Q: What does DFT-r2SCAN give for indium(III) arsenide (InAs) in F4̄3m, No. 216 (in uniaxial strain normal to (110), lateral lattice held)?
A: The σ_true at 1.2% tensile strain is 1.18 GPa, the σ_true at 3% tensile strain is 2.85 GPa, the σ_true at 6% tensile strain is 5.25 GPa, the σ_true at 9% tensile strain is 7.21 GPa, the σ_true at 12% tensile strain is 8.74 GPa and the σ_true at 15% tensile strain is 9.89 GPa.

Task: estimate the DFT-r2SCAN result for scandium trialuminide (Al₃Sc) in Pm3̄m, No. 221 (L12 structure, under a constant hydrostatic tension of 2 GPa, in tension along [111], other stresses relaxed, stress and strain counted from the hydrostatic state).
Answer: σ_true at 15% tensile strain 14.0 GPa, σ_true at 17.5% tensile strain 14.2 GPa, σ_true at 20% tensile strain 14.1 GPa and σ_true at 22.5% tensile strain 13.9 GPa

Task: estimate the RPBE result for an ordered alloy formed by replacing 1 out of every 16 W atoms with Ti in tungsten (W) in Im3̄m, No. 229 (neutral W15Ti cell of symmetry Pm-3m, in tension along [100], other stresses relaxed).
Answer: σ_true at 1% tensile strain 3.79 GPa, σ_true at 2.5% tensile strain 9.01 GPa, σ_true at 5% tensile strain 16.1 GPa, σ_true at 7.5% tensile strain 21.4 GPa, σ_true at 10% tensile strain 25.0 GPa and σ_true at 12.5% tensile strain 27.4 GPa

Q: What does RPBE give for vanadium disilicide (VSi₂) in P6₂22, No. 180 (C40 structure, in tension along [0001], other stresses relaxed)?
A: The σ_true at 15% tensile strain is 31.8 GPa, the σ_true at 17.5% tensile strain is 33.1 GPa, the σ_true at 20% tensile strain is 33.5 GPa, the σ_true at 22.5% tensile strain is 33.3 GPa and the σ_true at 25% tensile strain is 32.5 GPa.

Q: What does RPBE give for InP in F-43m (under a constant hydrostatic pressure of 4 GPa, in tension along [100], other stresses relaxed, stress and strain counted from the hydrostatic state) (remark: past the first instability in r2SCAN)?
A: The σ_true at 25% tensile strain is 17.0 GPa.

Q: What does RPBE give for zirconium trialuminide (ZrAl₃) in I4/mmm, No. 139 (D023 structure, in tension along [110], other stresses relaxed)?
A: The σ_true at 15% tensile strain is 15.4 GPa, the σ_true at 17.5% tensile strain is 15.7 GPa and the σ_true at 20% tensile strain is 15.4 GPa.

Task: estimate the DFT-r2SCAN result for an ordered alloy formed by replacing 1 out of every 16 Mo atoms with Rh in molybdenum (Mo) in Im3̄m, No. 229 (neutral Mo15Rh cell of symmetry Pm-3m, in tension along [100], other stresses relaxed).
Answer: σ_true at 1% tensile strain 3.52 GPa, σ_true at 2.5% tensile strain 8.39 GPa, σ_true at 5% tensile strain 15.5 GPa, σ_true at 7.5% tensile strain 20.7 GPa, σ_true at 10% tensile strain 24.3 GPa and σ_true at 11.2% tensile strain 25.0 GPa

Task: estimate the DFT-r2SCAN result for Ru in Fm-3m (under a constant hydrostatic pressure of 8 GPa, in tension along [111], other stresses relaxed, stress and strain counted from the hydrostatic state).
Answer: σ_true at 1% tensile strain 6.44 GPa and σ_true at 2.5% tensile strain 15.5 GPa